| crystal | symmetry | functional | density of electronic states g(E) within roughly 0.4 eV on either side of the Fermi level [states/eV per atom] |
|---|---|---|---|
| BiGaGe2Te5 | R3m | HSE03 | 0.275 |